r2SCAN meta-GGA run on TcCrSr₂O₆ (space group P4/mmm, No. 123) finished: net magnetic moment μ = 0.00 μ_B/atom
r2SCAN+rVV10 run on NiWP₂ (space group P6₃/mmc, No. 194) finished: net magnetic moment μ = 0.00 μ_B/atom
r2SCAN meta-GGA run on RbCuSe2 (space group P4/mbm) finished: net magnetic moment μ = 0.00 μ_B/atom
r2SCAN+rVV10 run on AgCrK₄P₃ (space group P2₁/m, No. 11) finished: net magnetic moment μ = 0.00 μ_B/atom